First-principles data

Y2W2C3 [C2/m] by r2SCAN meta-GGA -> unscreened free-electron (Drude) plasma energy 2.91 eV, lowest unscreened intraband plasma energy over electric-field directions 2.41 eV, lowest plasmon energy 18.78 eV, solar absorptivity of the opaque material 52 %, light transmittance τv of a 10 nm layer 34 %, width of the hyperbolic region 0.00 eV
Mg7Si8O22F2 [Pnnm] by r2SCAN meta-GGA -> EFG tensor eigenvalue Vzz for F -2.73 ×10²¹ V/m², fluorine electric field gradient (EFG) asymmetry parameter 0.23
Sm3CuSnS7 [P63] by r2SCAN shifted to the HSE06 gap (remark: 4f levels left out) -> calculated optical absorption onset relative to Eg 0.19 eV, threshold energy for direct absorption of 10 per micrometer 3.22 eV, direct optical absorption coefficient α at λ = 589 nm 0.00 per μm, ideal PCE at 0.5 μm absorber thickness (direct transitions only) 6.2 %
NiCl2·2H2O [C2/m] by r2SCAN+U+rVV10 shifted to the HSE06 gap -> threshold energy for direct absorption of 1 per micrometer 5.10 eV, calculated optical absorption onset relative to Eg 0.68 eV, threshold energy for direct absorption of 10 per micrometer 5.28 eV, direct optical absorption coefficient α at λ = 589 nm 0.00 per μm, ideal PCE at 0.5 μm absorber thickness (direct transitions only) 0.0 %